| crystal | system | method | binding energy Eb of one inserted Pd atom [eV] | effective volume of one added palladium atom [Å³] | change in total cell magnetisation on addition of one palladium atom [μB] |
|---|---|---|---|---|---|
| G-phase Hf6Pd16Si7 | Pd_i defect | r2SCAN | 0.55 | 12.9 | 0.00 |